Calculated properties

Crystal, Symmetry, System, Functional, Remark, Result
Ta2C (tantalum carbide), P-3m1, "dissolved Hf, chemical potentials bounded by the elemental phases or spontaneous vacancy formation, competing compounds not considered", PBEsol on r2SCAN geometries, the same calculation in r2SCAN missed its lab check, "equilibrium activation energy for diffusion by the Ta vacancy mechanism, relative to its most stable site (Ta-rich limit) 8.89 eV; activation energy for Ta-vacancy-mediated diffusion at equilibrium under C-rich conditions, referenced to the most stable site 7.89 eV"
Ta2N, P-31m, "dissolved Fe, rich limits set by the pure elements or spontaneous vacancies, ignoring other compounds", optB86b-vdW on r2SCAN geometries, the same calculation in r2SCAN missed its lab check, "equilibrium activation energy for diffusion by the Ta vacancy mechanism, relative to its most stable site (Ta-rich limit) 5.37 eV; activation energy for Ta-vacancy-mediated diffusion at equilibrium under N-rich conditions, referenced to the most stable site 3.82 eV"